Calculated properties

According to HISS, interstitial H near the interface of GeO2 on Ge(110) (1.3 Å into the amorphous GeO2 from interface 2, bonded to 1 O at charge +1, bonded to 1 O at charge -1) (remark: one site in one model; its rebonding leaves an atom further out short of a bond; the H stays a proton, with its electrons on the stack's own atoms; its depth differs with its charge; the same calculation in HSE06 missed its lab check) has an effective correlation energy U (negative for negative-U behavior), charge state 0 of -0.32 eV. According to TASK, a near-interface Ga vacancy, Al$_2$SiO$_5$ on (0001) GaN (6.1 Å into the GaN from interface 1, the Ga face, (0001), of GaN against Al2SiO5, at a site bonded to 4 N) (remark: one site in one model; the defect moves or rebonds away from this site; not converged with the cell's size; an unsure charge correction; the same calculation in HSE06 missed its lab check) has an effective correlation energy U (negative for negative-U behavior), charge state +3 of 0.99 eV. According to DFT-HSE06, N substituting for O near the a-HfO$_2$/a-InGa$_3$Zn$_2$O$_8$ interface (6.4 Å into the amorphous InGa3Zn2O8 from interface 1, at a site bonded to 2 Ga + 1 In) (remark: one site in one model; this method missed its lab check) has an effective correlation energy U (negative for negative-U behavior), charge state 0 of 0.13 eV. According to DFT-HSE06, a vacancy on the Ga site near the interface of Si$_3$N$_4$ on both polar surfaces of Al$_{0.25}$Ga$_{0.75}$N (0.7 Å into the Al0.25Ga0.75N from interface 1, the metal face, (0001), of Al0.25Ga0.75N against Si3N4, at a site bonded to 4 N) (remark: one site in one model; includes a wider rearrangement of the stack; not converged with the cell's size; this method missed its lab check) has an effective correlation energy U (negative for negative-U behavior), charge state +3 of 1.02 eV and an effective correlation energy U (negative for negative-U behavior), charge state +2 of -0.37 eV.